Calculated properties

C20H13Br2P (space group P-1, No. 2) / r2SCAN+rVV10 shifted to the HSE06 gap / n_∞: 1.90 / ion-clamped dielectric constant: 3.60 / refractive index at 589 nm: 1.97 / long-wavelength birefringence: 0.229 / birefringence (λ = 589 nm): 0.280 / V-number: 16
Ga3Pt12Ge (space group P4/mmm, No. 123) / r2SCAN / color coordinate L*: 84 / redness (a*): -1 / CIELAB yellow-blue coordinate b*: 0.00 / colour coordinate C* (CIELAB): 1
C22H44N2O4 (space group P-1, No. 2) / r2SCAN+rVV10 / atomic volume: 7.6 Å3/atom
ScMg4Pd5 (space group P4/mmm) / r2SCAN / worst-axis resistivity scaling figure of merit ρ_0 × λ: 12.3 ×10⁻¹⁶ Ω m²
Mg2LaGeN (space group Cmcm, No. 63) / r2SCAN / color coordinate L*: 73 / redness (a*): -1 / CIELAB yellow-blue coordinate b*: 3 / colour coordinate C* (CIELAB): 3
Ba2Mg4In3Ga (space group P-4m2) / r2SCAN / atomic volume: 29.1 Å3/atom
nickel disulfide (NiS2) (space group Pnnm, No. 58) / r2SCAN / ∂E_g/∂p: -29.5 meV/GPa / calculated volumetric deformation potential of the energy gap: 2.76 eV / calculated direct-gap volume deformation potential a_V: 2.23 eV / relative change in magnetic moment per unit volumetric strain, (dM/M)/(dV/V): 0.43 / bulk modulus of elasticity: 93.5 GPa [experiment: NiS2 (vaesite, Pa-3): bulk modulus 109 GPa (isothermal, linear P-V fit to 4 GPa, static compression)]
vaterite-type erbium orthoborate (space group C2/c, No. 15) / r2SCAN shifted to the HSE06 gap (remark: 4f levels left out) / direct optical absorption onset E_onset at 1 μm⁻¹: 7.64 eV / calculated absorption edge offset above E_g: 0.20 eV / direct optical absorption onset E_onset at 10 μm⁻¹: 7.99 eV / absorption coefficient at 589 nm from direct transitions: 0.00 per μm / ideal solar conversion efficiency of a 0.5 micron thick PV cell without phonon-assisted absorption: 0.0 %